Simulation summary

1. AlSb, +1.5% uniaxial strain along [001]: r2SCAN average high-frequency dielectric constant 10.18; vs measured: unstrained AlSb (F-43m): electronic permittivity 10.24 (300 K)
2. HgSe₄Zn₃ (P3m1), on the lattice of HgZn3S4: PBEsol (remark: doubtful) average high-frequency dielectric constant 8.675, direction-averaged n(0) 2.945
3. Janus SSeSn (P3m1): PBE+D3(BJ) (remark: doubtful) average high-frequency dielectric constant 10.21, direction-averaged n(0) 3.195
4. α-N₄Si₃ (P31c): r2SCAN average high-frequency dielectric constant 4.027, direction-averaged n(0) 2.007, ne − no -0.013; vs measured: refractive index 2.1 (α, single crystal); N4Si3 (phase not stated): electronic permittivity 4